r2SCAN+rVV10 predicts that the (001) CoPt₄Cu₅ surface (P1̄, no. 2) (11.3 Å thick) has an electron work function of 5.11 eV. HSE12 gives the (001) surface of Nb6Mo5Rh (Immm) (13.5 Å film) an electron work function of 4.58 eV. HSE06 gives the (100) V₈Ni surface (I4/mmm, no. 139) (8.7 Å thick) (remark: doubtful: the cells may be in different spin or electronic states, so their differences needn't come from the stated change) an electron work function of 3.72 eV. PBEsol predicts that a (10-10) film of Zr₆PdSe₂ (~13 Å thick, indexed on the ordered crystal's axes, outermost Zr replaced by Hf) has an electron work function of 3.71 eV.